Calculated properties

At the PBE0-D3(BJ)//ωB97X-D3(BJ) level, the gas-phase dissociation Si(OMe)3(OAc) → Si(OMe)2(OAc) + OCH3 (remark: not checked against measurements) shows a bond dissociation energy at 0 K of 4.71 eV.

At the optB88-vdW//rev-vdW-DF2 level, Cp ligand loss from Al(CH3CH(CH2)CH3)(Cp)* to give Al(CH3CH(CH2)CH3)* and adsorbed Cp on Al/Rh-terminated RhAl(110) (remark: the same calculation in rev-vdW-DF2 missed its lab check) shows an activation barrier from the adsorbed reactant of 0.20 eV.

At the r²SCAN+rVV10 level, the reaction Si-O + HF → Si-F + H-O of one molecule with one Si-O bond in low-density amorphous SiO2 (pristine network before the molecule arrives, at one representative 1.62 Å bond from the attacked Si in its SiO4 unit to the leaving O, which bridges 2 Si at 129°) (remark: the glass is a bond-switching model) shows a Bader charge of the attacked Si of 3.26 e and a Bader charge of the leaving O of -1.62 e.

At the binary-encounter-Bethe (BEB) theory on Hartree-Fock orbitals with an ωB97M-V threshold level, gaseous MoF2Cl (name: chlorodifluoromolybdenum) (remark: not checked against measurements; Hartree-Fock's electronic state may differ from DFT's) shows a total electron-impact ionization cross section at 10 eV of 0.0175 Å², a total electron-impact ionization cross section at 12 eV of 0.136 Å², a total electron-impact ionization cross section at 15 eV of 0.700 Å², a total electron-impact ionization cross section at 20 eV of 2.30 Å², a total electron-impact ionization cross section at 30 eV of 5.07 Å² and a total electron-impact ionization cross section at 50 eV of 7.62 Å².

According to ωB97M-V/SMD//B3LYP-D4 with no outer waters and a literature proton hydration energy, the aqueous equilibrium [Bi(C2H3N3)(H2O)7]³⁺ ⇌ [Bi(C2H3N3)(OH)(H2O)4]²⁺ + 2 H2O + H⁺ (ligand, in any protonation state: 1,2,4-triazole) (remark: this method missed its lab check; the method's mean absolute error on like measurements is 4.1 log units) has a pKa at 25 °C of -3.2 and a standard Gibbs energy of reaction at 25 °C of -18.0 kJ/mol.

According to HISS, interstitial H near the interface of pseudomorphic Si on Si0.75Ge0.25(001) (8.2 Å into the Si0.75Ge0.25 from interface 1, bonded to 2 Si at charge +1, bonded to 1 Si at charge -1, Fermi level at the VBM of Si0.75Ge0.25, against H2 molecules) (remark: one site in one model; not checked against measurements) has a formation energy (charge +1) of 0.84 eV, a formation energy (charge 0) of 1.83 eV and a formation energy (charge -1) of 2.39 eV.

At the r²SCAN+rVV10//rev-vdW-DF2 level, solid Co(C9H15O2)3 (C9H15O2 has SMILES CCCCC(C(C)=O)=C(C)[O-]) (molecular crystal, space group P-1, 2 formula units per primitive cell) (remark: the same calculation in rev-vdW-DF2 missed its lab check on differences between like compounds) shows a static sublimation energy (no vibrations) of 211.8 kJ/mol and a sublimation enthalpy at 298 K of 207.3 kJ/mol.

According to ωB97X-D3(BJ), gaseous NiI⁺ (triplet, cation of: nickel monoiodide) (remark: a ground state's spin is unsure) has a Hirshfeld charge on the Ni atom of 0.65 e, a Hirshfeld charge on the I atom of 0.35 e, a Hirshfeld spin population on the Ni atom of 1.28 and a Hirshfeld spin population on the I atom of 0.72.

According to r²SCAN+rVV10, dicarbonyl(methylcyclopentadienyl)(nitrosyl)molybdenum adsorbed on a full inhibitor layer of acetylacetone (enol) (bound by Hacac → C5H7O2* + ½ H2; 3.3 per nm²), less one molecule per cell, on clean Mo(110) surface (slab cell with a surface area of 1.54 nm²) has a shortest distance from the molecule's O to the surface's Mo of 2.25 Å, a height of the precursor's Mo above the undisturbed layer's top heavy atom of 1.6 Å and a net Bader charge of the adsorbed molecule of -0.38 e.

At the HSE06 level, nitrogen incorporated in place of oxygen in the amorphous In2O3 network (at the oxygen site with four indium nearest neighbours at 2.10, 2.18, 2.21 and 2.22 Å prior to defect formation) (remark: a learned potential made the glass; not checked against measurements, and a related check on crystals missed; one site in one model) shows a transition level above valence band (+1/-1) of 1.82 eV.

At the PBEsol level, a (221) slab of scandium trialuminide (L12 structure, unreconstructed, vicinal to (111), lowest-energy edge termination in PBEsol at midway chemical potentials, whose least coordinated atom is Sc with 7 neighbours, with 0.33 more Sc atoms per period than the crystal and its terraces would have) (remark: not checked against measurements) shows a surface energy (chemical potentials midway between the pure elements' limits) of 1.57 J/m2.

At the RPBE on rescaled r²SCAN geometries level, a suspended (100)-oriented film, 1.29 nm in thickness, of cubic nickel monoaluminide (Pm-3m) (thickness 9 atomic layers, two Al-terminated surfaces, plus an ordered top-side N adlayer, areal density 6.1 at./nm²) (remark: this method missed its lab check on elements' work functions) shows a work function (mean of the top and bottom faces) of 3.89 eV.

At the optB88-vdW//rev-vdW-DF2 level, the reaction RhO(acac)* → Rh(acac)* + O* on Rh(111) (acac: acetylacetonate) (remark: the same calculation in rev-vdW-DF2 missed its lab check) shows an activation barrier from the adsorbed reactant of 0.52 eV.

According to HSE06 on r²SCAN geometries, the recoil ejection of F from the surface of Si(111), with one F on each top Si atom (kick along the outward normal to the F atom, which has 1 F-Si bond to the surface and is outermost, 1.15 nm² cell at 0 K) (remark: the same calculation in r2SCAN missed its lab check on differences between elements' cohesive energies) has a frozen-atom removal energy (to take neutral F far away with every atom frozen) of 5.60 eV.

At the r2SCAN level, Ti migration by the interstitial mechanism in monoclinic ZrO2 (P21/c) (path: the lowest for long-range travel along one line, charge +4) (remark: not checked against measurements) shows a migration barrier of 2.23 eV.

According to ωB97M-V//PBE0-D3(BJ), the gas-phase reaction [Ga(tBu)3]2 → 2 Ga(tBu)3 (remark: the dimer is a loose pair) has a dissociation enthalpy at 298 K of 40.9 kJ/mol, a Gibbs energy of reaction at 298 K and 1 bar of -16 kJ/mol, a Gibbs energy of reaction at 500 K and 1 bar of -58 kJ/mol and a Gibbs energy of reaction at 700 K and 1 bar of -100 kJ/mol.

At the CCSD(T)//ωB97X-D3(BJ) level, dissociative ionization of gaseous SiCl(SH) to SiCl⁺ + SH + 2e⁻ by electron impact (remark: not checked against measurements) shows a thermochemical threshold energy at 0 K of 10.92 eV.

According to r2SCAN, an O atom (bonded to 2 Ga and 1 Zn; 3.73 Å from the defect) at an O vacancy holding one H (charge -1; as H on metal; the missing O was bonded to 2 Ga and 1 Zn; nearest metals Ga at 1.9 Å, Zn at 1.9 Å, Ga at 2.4 Å, Zn at 3.2 Å and Ga at 3.3 Å) in amorphous Ga-Zn oxide (Ga:Zn = 1:1) (remark: not checked against measurements; a learned potential made the glass; metals trap two of the electrons, and in HSE06 such forms are almost never as stable as charge +1; without the cell's charged background, about 0.2 eV higher per unit of positive charge; with the core hole its sign may differ) has an initial-state O 1s binding-energy shift (relative to its element's mean in the defect-free film) of 0.00 eV and an initial-state O 1s binding-energy shift (relative to the same atom without the defect) of -0.07 eV.

According to r²SCAN+rVV10, HfBr4 adsorbed on the β-Si3N4(0001) surface bearing 6.0 F and 6.0 NH groups per nm² (molecular adsorption, coverage 0.67 nm⁻²) (remark: not checked against measurements) has an adsorption energy (negative if bound) of -0.64 eV.

According to detailed balance with unit sticking on RPBE//rev-vdW-DF2, SiH2I2 adsorbed on the Co/Si termination of CoSi(100) (remark: the same calculation in rev-vdW-DF2 missed its lab check on binding energies; an adsorbate has partly split; some starts fell apart, so it may be short-lived) has a log10 of the desorption rate constant in s⁻¹ (200 °C) of 4.5, a log10 of the desorption rate constant in s⁻¹ (300 °C) of 6.6 and a log10 of the desorption rate constant in s⁻¹ (400 °C) of 8.1.

At the scalar-relativistic r²SCAN level, a neutral Rb atom interacting with a neutral Hg atom in vacuum (pair potential normalized to the Coulomb repulsion of the bare nuclei, lowest electronic state obtained) (remark: not checked against measurements) shows a screening function (2.4 Å apart) of 0.000123, a screening function (2.6 Å apart) of 7.1e-05, a screening function (2.8 Å apart) of 3.79e-05, a screening function (3 Å apart) of 1.7e-05, a screening function (3.25 Å apart) of 1.87e-06 and a screening function (3.5 Å apart) of -5.67e-06.

According to r2SCAN, N-doped Pca2₁ ZrO2 with N substituting on 3.12% of the anion sublattice and compensating O vacancies on 1.56% of O sites (Zr32O61N2 supercell, 0% biaxial strain in the (001) film plane, monodomain, long axis in direction 1 and fluorite-referenced polarization in direction 3) (remark: not checked against measurements) has an elastic constant C11 of 357 GPa, an elastic constant C22 of 385 GPa, an elastic constant C33 of 390 GPa, an elastic constant C23 of 131 GPa, an elastic constant C13 of 107 GPa and an elastic constant C12 of 139 GPa.

According to rev-vdW-DF2//r²SCAN+rVV10, the etch step (*Ge)(*GeH)2GeH + HBr(g) → (*Ge)(*GeH)2GeBr + H2(g) (HBr replacing H) on Ge(110) with a monolayer of H (one on each outermost Ge atom) (1.36 nm² slab model) (remark: r2SCAN+rVV10 missed its lab check on barriers) has an activation barrier (from the adsorbed state) of 0.98 eV, a transition-state energy (relative to the separated reactants) of 0.81 eV and a reverse barrier (from the adsorbed products) of 1.16 eV.

At the HSE06 on r²SCAN geometries level, an O atom (bonded to 2 In and 1 Ga; 2.76 Å from the defect) at an O vacancy holding one H (charge -1; as H on metal; the missing O was bonded to 2 In, 1 Ga and 1 Zn; nearest metals In at 1.9 Å, Ga at 1.9 Å, Zn at 2.0 Å, In at 2.7 Å and Ga at 3.6 Å) in melt-quenched amorphous InGaZnO4 (quench rate 270 K/ps) (remark: such values missed their lab check; a learned potential made the glass; it may ionize in a larger cell; metals trap two of the electrons, and in HSE06 such forms are almost never as stable as charge +1) shows a quadrupole coupling C_Q of ¹⁷O of 6.76 MHz.

According to harmonic transition-state theory on r²SCAN+rVV10//rev-vdW-DF2, the reaction SiBr* → Br* + Si* on W(110) (remark: the same calculation in rev-vdW-DF2 missed its lab check on barriers; the saddle is mainly another motion than the bond's breaking) has a log10 of the forward rate constant in s⁻¹ (200 °C) of 8.9, a log10 of the forward rate constant in s⁻¹ (300 °C) of 9.5, a log10 of the forward rate constant in s⁻¹ (400 °C) of 9.9 and a log10 of the backward rate constant in s⁻¹ (300 °C, per site at unit coverages) of 1.3.

At the ωB97M-V/SMD//B3LYP-D4 with no outer waters level, the aqueous conversion of [Bi(C6H5N3)(OH)(H2O)6]²⁺ (distorted dodecahedral, singlet, ligand bound by 1 ring N, protonated at ring N) to [Bi(C6H4N3)(H2O)7]²⁺ (dodecahedral, singlet, ligand bound by 1 ring N) (balanced by liquid water; ligand, in any protonation state: benzotriazole) (remark: not checked against measurements) shows a standard Gibbs energy change at 25 °C of 7.1 kJ/mol.

At the r²SCAN-D4//ωB97X-D3(BJ) level, the gas-phase reaction e + ZrBr2 → ZrBr + Br⁺ + 2e (remark: not checked against measurements; a ground state's spin is unsure) shows a thermochemical threshold energy at 0 K of 16.46 eV.

According to DLPNO-CCSD(T)/CBS//B3LYP-D4 plus ωB97M-V/SMD solvation, the aqueous reaction with reactants H2O and GeF3(SiH3) and products GeF3(OH) and SiH4 (1 mol dm⁻³ in pure water, undissociated forms, no explicit solvent) (remark: checked against only a few measurements) has a Gibbs energy of reaction at 25 °C of 5.2 kJ/mol.

According to r²SCAN + transition-state theory, interstitial hydrogen in amorphous gallium zinc oxide (Ga:Zn = 5:1) (simulation cell of 174 atoms, sample ID 1) (remark: a learned potential made the glass; the activation energy is too high, to judge by measurements) has a log10 of the defect's diffusivity in cm²/s (charge +1, at 100 °C) of -19.4, a log10 of the defect's diffusivity in cm²/s (charge +1, at 200 °C) of -15.7, a log10 of the defect's diffusivity in cm²/s (charge +1, at 300 °C) of -13.2 and a log10 of the defect's diffusivity in cm²/s (charge +1, at 400 °C) of -11.5.

According to HSE06 on r²SCAN geometries, an O atom (bonded to 2 In and 2 Zn; 2.66 Å from the defect) at an O vacancy holding one H (charge +1; as H on metal; the missing O was bonded to 2 In, 1 Ga and 1 Zn; nearest metals Ga at 2.0 Å, Zn at 2.2 Å, In at 2.4 Å, In at 2.6 Å and In at 2.8 Å) in amorphous In-Ga-Zn oxide (In:Ga:Zn = 4:1:1) (remark: such values missed their lab check; a learned potential made the glass) has a quadrupole coupling C_Q of ¹⁷O of 3.11 MHz.

According to RPBE//rev-vdW-DF2, the reaction CFO* → CF* + O* on Ir(111) (remark: not checked against measurements) has a reaction energy (each species adsorbed separately) of 0.18 eV.

At the ωB97M-V//ωB97X-D3(BJ) level, gaseous AlH2(OH) (name: dihydrido(hydroxo)aluminium) (remark: not checked against measurements) shows a vertical ionization energy of 11.12 eV and an adiabatic ionization energy of 10.41 eV.